DFT results

LDA run on orthorhombic Pb6SeTe5 in Pmmm, neutral Te monovacancy (VTe) (site 3 of 3), 24-atom cell, chemical potentials of the pure elements (remark: doubtful: it includes the strain energy of another functional's geometry) finished: defect formation energy = 2.44 eV
GGA-PBEsol run on monoclinic Al2B5N7 in C2, Pb on the Al site (PbAl), 1 of 6 replaced finished: substitutional energy = 9.66 eV
optB88-vdW run on Pt2S3Se in P3m1, neutral Cu interstitial, 36-atom cell, from the pure elements (remark: doubtful: it includes the strain energy of another functional's geometry) finished: defect formation energy = 1.25 eV
SCAN run on α-plumbic oxide (remark: doubtful: it includes the strain energy of another functional's geometry) finished: formation energy from the elements = -0.99 eV/atom; vs expt.: formation enthalpy = -265.95 kJ/mol (α (columbite type))
MS-B86bl run on Fe3Al, (10-10) film, about 9 Å thick ({10-10} on the underlying hexagonal axes) finished: work function Φ = 4.39 eV
HISS run on SiS2, Ga substituting for Si in a sheet, 4.17% Ga finished: ionization potential = 7.27 eV
HSE06 run on Fe5Al6 in Immm, (001) surface, 5.9 Å film finished: magnetization M = 1.18 μ_B/atom
r²SCAN run on hexagonal Yb2Sn in P63/mmc, neutral Xe interstitial (Xe_i), Sn-rich limit, 36-atom supercell finished: defect formation energy = 4.61 eV
GGA-PBEsol run on orthorhombic ordered WSi1.5Ge0.5(010) in Amm2, t_film = 4.6 Å finished: work function Φ = 4.68 eV
r²SCAN run on tetragonal Ba3Sn2(100) in P43212, t_film = 13.1 Å finished: average nearest-neighbor distance ⟨dNN⟩ = 3.308 Å, separation of the film's two opposite outermost atomic planes = 12.34 Å, shortest interatomic distance = 2.961 Å
r²SCAN run on rhombohedral Nb2AuC(11-20) in R3m, t_film = 9.4 Å finished: work function Φ = 3.43 eV
r²SCAN run on monoclinic Co2AlSi in P21 finished: D(E) averaged from about 0.4 eV below to about 0.4 eV above EF = 0.370 states/eV per atom, near-EF spin polarization = -22.55 %, maximum local spin moment = 0.649 μB, mixing energy relative to CoSi and CoAl in the P213 structure = -76.08 meV per atom
r²SCAN run on hexagonal Mg3In in P63/mmc, neutral In on the Mg site (InMg), 24 atoms per supercell finished: D(E) averaged from about 0.4 eV below to about 0.4 eV above EF = 0.391 states/eV per atom
r²SCAN+SOC run on BaSrAl4 in F-43m, La substituting for Sr, 1 in 4 finished: D(E) averaged from about 0.4 eV below to about 0.4 eV above EF = 0.466 states/eV per atom
GGA-PBEsol run on cubic V3P in Pm-3n, Se on the P site (Se_P), 1 of 8 replaced finished: D(E) averaged from about 0.4 eV below to about 0.4 eV above EF = 0.681 states/eV per atom
HSE06 run on tetragonal YAu2Ga2(100) in P4/nmm, t_film = 8.5 Å (remark: doubtful: the cells may differ in a second way, such as a distortion that only some of them made, so their differences needn't come from the stated change) finished: D(E) averaged from about 0.2 eV below to about 0.2 eV above EF = 0.339 states/eV per atom
HSE06 run on monoclinic ordered In0.4Al0.6P in C2 finished: computed minimum direct band gap = 2.837 eV
HSE06 run on tetragonal YRhAu2 in I-4m2, neutral Rh on the Au site (RhAu) (site 2 of 2), 32-atom cell, chemical potentials of the pure elements (remark: doubtful: it includes the strain energy of another functional's geometry) finished: defect formation energy = 0.66 eV
r²SCAN run on orthorhombic InGaNAs in Pmm2, neutral N monovacancy (VN), 32 atoms per supercell finished: mean outward displacement of first-shell atoms from the defect site = -0.199 Å, maximum change in position of a host atom = 0.804 Å
r²SCAN run on hexagonal Nb3NiSe6 in P6322 (remark: not the ground state) finished: lattice parameter a = 6.047 Å, unit-cell parameter c = 12.58 Å
HSE06 run on trigonal La2Fe3 in P-3m1 (remark: doubtful: it includes the strain energy of another functional's geometry) finished: formation energy from the elements = 0.39 eV/atom
r²SCAN run on cubic ScMnRh2(110) in Fm-3m, t_film = 4.4 Å (remark: doubtful) finished: near-EF spin polarization = 25.58 %
r²SCAN run on tetragonal Ta2VPd9 in P4/mmm, neutral N interstitial (N_i), 24 atoms per supercell (remark: not the ground state; doubtful: the average over energy may be far from the value at the Fermi level itself, and can even change the other way) finished: D(E) averaged from about 0.4 eV below to about 0.4 eV above EF = 0.559 states/eV per atom
GGA-PBEsol run on tetragonal FeCo3 in I4/mmm finished: V/N = 10.6 Å^3/atom
HSE06 run on YRh2Ga2, (100) film, about 8 Å thick (on the ordered crystal's own axes), with Al for the outermost Ga finished: work function Φ = 3.92 eV
r²SCAN+rVV10 run on tetragonal BaY2Ag3(110) in P4/mmm, t_film = 5.2 Å (remark: doubtful) finished: D(E) averaged from about 0.2 eV below to about 0.2 eV above EF = 1.018 states/eV per atom
r²SCANh+SOC run on zircon-type lutetium vanadate in I41/amd finished: computed maximum bandgap in the neighbourhood of the Fermi energy = 4.292 eV, computed E_LUMO − E_HOMO = 4.292 eV; vs expt.: band gap = 3.8 eV (single crystal)
r²SCAN+SOC run on BaZn3Ga4 in P4/mmm (remark: doubtful) finished: D(E) averaged from about 0.4 eV below to about 0.4 eV above EF = 0.349 states/eV per atom
PET-OMat-S (machine-learned potential) run on orthorhombic ordered Cd0.6Zn0.4S(100) in Imm2, t_film = 4.0 Å finished: surface energy γ = 0.28 J/m2
GFN1-xTB (tight binding) run on trigonal Ge3Si2C in P3m1, neutral C monovacancy (VC), 24 atoms per supercell finished: D(E) averaged from about 0.4 eV below to about 0.4 eV above EF = 0.231 states/eV per atom
GGA-PBEsol run on monoclinic ZnMo2O7 in P21, W on the Mo site (WMo) (site 1 of 2), doped with 12.5% tungsten finished: computed maximum bandgap in the neighbourhood of the Fermi energy = 3.630 eV, computed E_LUMO − E_HOMO = 3.630 eV
rev-vdW-DF2 run on Pt4S2Se3Te3 in Pm, I substituting for Te (site 2 of 3), 8.33% I finished: D(E) averaged from about 0.4 eV below to about 0.4 eV above EF = 0.318 states/eV per atom